PBEsol run on CaScZn4 [Pmmm] finished: formation energy per atom = -0.29 eV/atom
WC run on SrNbSbO6 [P312] finished: formation energy per atom = -2.41 eV/atom
r2SCAN run on Cd₂HgMg₃S₆ [P3m1, #156] finished: formation energy per atom = -1.14 eV/atom
PBEsol run on AlInN₄Sc₂ [Cm, #8] finished: formation energy per atom = -1.26 eV/atom